Computed values

Within HSE06, the yttrium tin tungsten sulfide Y<sub>4</sub>SnWS<sub>2</sub> (space group P2/m, no. 10) is found to have a calculated energy gap of 0.0 eV.